DFT results

Compound	Space group	Case	Method	Remark	Result
monoclinic In$_{3}$Al$_{6}$BC$_{2}$	C2/m, monoclinic	-	PBEsol	-	density of electronic states g(E) within roughly 0.4 eV on either side of the Fermi level 0.246 states/eV per atom
tetragonal Ti$_{2}$WSi$_{2}$	P4/mbm, tetragonal	-	r²SCAN	-	ΔE$_{f}$ -0.71 eV/atom
orthorhombic Ba$_{4}$BiTeO	Cmcm, orthorhombic	neutral tellurium vacancy, supercell size: 28 atoms, reference: pure elements	SOGGA11	doubtful: it includes the strain energy of another functional's geometry	E$_{f}$ 4.09 eV
tetragonal CaZn$_{4}$Al$_{2}$ (101) surface	I4/mmm, tetragonal	slab thickness = 12.3 Å	r²SCAN	-	γ$_{surf}$ 0.87 J m-2
monoclinic Mg$_{3}$Hf$_{2}$TaN$_{6}$	C2/m, monoclinic	neutral magnesium on the hafnium site, supercell size: 36 atoms, reference: pure elements	PET-OMAD-S (machine-learned potential)	-	E$_{f}$ 1.46 eV
KTlAu2Te2	P-3m1	(11-20) surface, 7.0 Å film	r²SCAN	-	avg. NN distance r$_{NN}$ 2.875 Å; film thickness (nucleus to nucleus) 5.165 Å; minimum nearest-neighbour distance 2.617 Å
orthorhombic Pb$_{8}$Sn$_{2}$Se$_{3}$S$_{3}$Te$_{4}$	Amm2, orthorhombic	-	r²SCAN	-	effective mass of electrons 0.47 mₑ
tetragonal Y$_{5}$Pd$_{4}$In (101) surface	P4/mmm, tetragonal	slab thickness = 10.3 Å	PBEsol	-	density of electronic states g(E) within roughly 0.2 eV on either side of the Fermi level 0.654 states/eV per atom
HfTa5Mn6	Cmmm	(010) surface, 19.4 Å film	PBEsol+DMFT	-	largest long-lived d-shell local moment in the paramagnetic state 1.085 μ_B; largest equal-time local magnetic moment of any d shell 2.244 μ_B; quasi-particle mass in units of the bare band mass 1.710
fergusonite gadolinium niobate (010) surface	-	slab thickness = 5.5 Å	PBEsol+SOC	-	γ$_{surf}$ 1.21 J m-2
rhombohedral KRhSe$_{2}$	R$\bar{3}$m, rhombohedral	strontium on the potassium site, 1 in every 7 substituted	r²SCAN	-	cell parameter a 3.889 Å; unit cell dimension c 20.80 Å; mean distance between the dopant and its 6 nearest neighbours 3.152 Å; per-atom volume change ΔV/V$_{0}$ -0.782 %
tetragonal La$_{2}$PdO$_{2}$ (100) surface	I4/mmm, tetragonal	slab thickness = 3.9 Å	HSE06	-	valence band maximum below the vacuum level 3.71 eV